Simulation summary

triclinic Al2 Cl1 F1 O2 in P1̄ was studied in r2SCAN+rVV10, where its calculated band gap equals 6.95 eV.

Within HSE06 hybrid DFT, trigonal Mo1 Ne2 S2 in P3̄m1 is found to have a calculated band gap of 1.58 eV.

Within DD-r2SCANH with spin-orbit coupling, triclinic strontium pyroborate in P1̄ is found to have a calculated band gap of 7.82 eV.

monoclinic B2 F2 Hg1 O3 in C2 was studied in r2SCAN+rVV10, where its calculated band gap equals 2.64 eV.

monoclinic Se7 V3 in C2/m was studied in DFT (PBE), where its calculated band gap equals 0.00 eV.

Within r2SCAN+rVV10, tetragonal niobium(V) oxychloride in P4̄2₁m is found to have a calculated band gap of 3.16 eV.

Within DD-r2SCANH with spin-orbit coupling, tetragonal Au1 C2 Rb1 in P4/mmm is found to have a calculated band gap of 3.47 eV.

Within HSE06 hybrid DFT, rhombohedral Ca1 Cd1 F4 in R3̄m is found to have a calculated band gap of 6.59 eV.